First-principles data

Task: estimate the LAK ΔSCF on r2SCAN geometries result for InGaZnO4 (amorphous, low density, 4.75 g/cm³) (melt-quench model no. 8, without defects) (remark: such values missed their lab check; a learned potential made the glass).
Answer: shift of the mean ΔBE (O 1s − In 3d) from its value in crystalline In2O3 0.07 eV, shift of the average ΔBE (O 1s − Ga 2p) from its value in crystalline β-Ga2O3 -0.30 eV and shift of the mean ΔBE (O 1s − Zn 2p) from its value in crystalline ZnO -0.42 eV